First-principles data

Calculations on an O atom (bonded to 3 In and 1 Zn; 2.52 Å from the defect) at interstitial H (charge -1; as H on metal; nearest metals In at 1.8 Å, In at 2.0 Å, Ga at 2.7 Å, Zn at 2.7 Å and Zn at 3.0 Å) in InGaZnO4 (amorphous) with r2SCAN meta-GGA (remark: not checked against measurements; a learned potential made the glass; usually not the lowest form at this charge; includes a lasting rearrangement of the glass; without the cell's charged background, about 0.2 eV higher per unit of positive charge; with the core hole its sign may differ) yield an initial-state O 1s binding-energy shift (relative to its element's mean in the defect-free film) of -0.04 eV and an initial-state O 1s binding-energy shift (relative to the same atom without the defect) of -0.01 eV.